{"formula": "Sc₄BBrCl₄", "sg": "No. 12", "xc": "HSE06 hybrid DFT", "density of states within about 0.4 eV of the Fermi level [states/eV per atom]": 0.292}
{"formula": "(112̄0)-oriented Au₃Ag₂In surface", "sg": "No. 187", "case": "8.9 Å film", "xc": "vdW-DF3-opt1", "density of states within about 0.2 eV of the Fermi level [states/eV per atom]": 0.335}
{"formula": "(101)-oriented Y₄AgZn surface", "sg": "No. 123", "case": "10.2 Å film", "xc": "r2SCAN meta-GGA", "work function [eV]": 2.9}
{"formula": "NbWS₂Te₂", "case": "two-dimensional crystal", "xc": "r²SCAN+SOC", "remark": "doubtful", "work function [eV]": 5.0}
{"formula": "PbCd₃Se₂Te₂", "sg": "No. 6", "case": "neutral Te-on-Cd antisite (Te_Cd) (site 3 of 3), 32-atom cell", "xc": "HSE06 hybrid DFT", "mean outward shift of the defect site's first shell of neighbours [Å]": 0.168, "largest shift of a host atom [Å]": 0.571}
{"formula": "Ti₃Mn₈Ga", "sg": "No. 156", "xc": "DFT-LDA", "density of states within about 0.4 eV of the Fermi level [states/eV per atom]": 1.168}
{"formula": "TiRuAl₂", "sg": "No. 216", "xc": "MACE-MPA-0+D3(BJ) (machine-learned potential)", "volume [Å³ per atom]": 14}
{"formula": "RuPdAs", "sg": "No. 216", "case": "P substitutional on As (P_As), 1 in 16", "xc": "PET-MAD-S 1.6 (machine-learned potential)", "substitution energy [eV]": -0.8}
{"formula": "RbCrCl3", "sg": "C2/c", "xc": "vdW-DF2", "remark": "not the ground state", "largest spin moment on one atom [μB]": 3.834}
{"formula": "Ta3NbRu12", "sg": "Im-3m", "xc": "PET-MAD-S 1.6 (machine-learned potential)", "bulk modulus [GPa]": 241}
{"formula": "(112̄0)-oriented Hf₂PtNiSi₂ surface", "sg": "No. 160", "case": "8.3 Å film", "xc": "DFT-LDA", "remark": "doubtful: the gap is so narrow that the bands may be crossed or inverted", "calculated smallest direct gap [eV]": 0.213}
{"formula": "AgZnInSe3", "sg": "Cm", "case": "Tl substituting for In, 1 in 6", "xc": "r²SCAN+rVV10", "substitution energy [eV]": 1.2}
{"formula": "Ge₃Si", "sg": "No. 143", "case": "neutral Si vacancy (V_Si) (site 2 of 3), 72-atom cell, Ge-rich", "xc": "r2SCAN meta-GGA", "remark": "doubtful", "formation energy [eV]": 2.7}
{"formula": "ScSbSe₃", "case": "two-dimensional crystal", "xc": "DFT-LDA", "calculated widest gap near the Fermi level [eV]": 0.723, "calculated gap between filled and empty levels [eV]": 0.723}
{"formula": "(100)-oriented CaAu₂In₂ surface", "sg": "No. 139", "case": "6.5 Å film", "xc": "DFT (PBEsol)", "surface energy [J/m²]": 0.8}
{"formula": "Ta₆WC₇", "sg": "No. 2", "case": "neutral B interstitial (Bᵢ), 42-atom cell", "xc": "DFT (PBEsol)", "remark": "doubtful: it relaxed to a cell whose proportions differ from the given one's by over 8%", "density of states within about 0.4 eV of the Fermi level [states/eV per atom]": 0.324}
{"formula": "ZrFeSb", "sg": "P63mc", "case": "(10-10) surface, 11.2 Å film", "xc": "HISS", "calculated band gap [eV]": 0.0}
{"formula": "Rb2KRhCl6", "sg": "P-3m1", "xc": "r²SCAN+D3(BJ)-ATM", "calculated widest gap near the Fermi level [eV]": 2.179, "calculated gap between filled and empty levels [eV]": 2.179}
{"formula": "ScAlCl6", "sg": "R3", "case": "neutral Cl-on-Al antisite, 32-atom cell", "xc": "r²SCAN+D3(BJ)", "calculated widest gap near the Fermi level [eV]": 1.602, "calculated gap between filled and empty levels [eV]": 0.802}
{"formula": "HfPd2P2", "sg": "P-3m1", "xc": "DFT (PBEsol)", "remark": "without LO-TO splitting", "highest zone-center phonon frequency [cm⁻¹]": 332}
{"formula": "(101)-oriented Zr₂Ir surface", "sg": "No. 140", "case": "4.3 Å film", "xc": "DFT (PBEsol)", "surface energy [J/m²]": 1.9}
{"formula": "(101)-oriented CrNi₄ surface", "sg": "No. 87", "case": "8.7 Å film", "xc": "DFT (PBEsol)", "surface energy [J/m²]": 3.2}
{"formula": "(110)-oriented PdNi₄Cu₄ surface", "sg": "No. 139", "case": "10.7 Å film", "xc": "HISS", "density of states within about 0.2 eV of the Fermi level [states/eV per atom]": 0.199, "spin polarisation near the Fermi level [%]": -1.40, "largest spin moment on one atom [μB]": 1.009}
{"formula": "wurtzite zinc monoselenide", "case": "Fe substitutional on Zn (Fe_Zn), 5.56% Fe", "xc": "r2SCAN meta-GGA", "lattice constant a [Å]": 4.001, "lattice constant c [Å]": 6.572, "mean distance from the doped site to its 4 nearest neighbours [Å]": 2.453, "change in volume per atom [%]": 0.088}